formula	system	method	remark	result
one Li atom on freestanding single-layer h-BN with an isolated B monovacancy	-	HSE06+rVV10 on r²SCAN+rVV10 geometries	the same calculation in r2SCAN+rVV10 missed its lab check	E$_{sheet}$ + E$_{free}$ atom − E$_{sheet}$+atom at the most stable site 5.15 eV; transition-state energy relative to the isolated atom, for passage through the sheet -3.45 eV; energy at the most stable site relative to an adatom on the pristine sheet -5.02 eV; E$_{TS}$ for penetration vs. adatom on the pristine sheet -3.31 eV
Cu2O(100) with 5.6 bridging OH per nm² (a model of copper's native oxide)	(2,4-dimethylpentadienyl)(ethylcyclopentadienyl)ruthenium adsorbed, 1.43 nm² cell	rev-vdW-DF2//r²SCAN+rVV10	not checked against measurements; crowded by its periodic images	non-dissociative adsorption energy (negative if bound) -0.90 eV